Task: estimate the r2SCAN0 result for Al1 C3 Ta4 (space group P6_3/mmc, #194).
Answer: formation enthalpy -0.67 eV/atom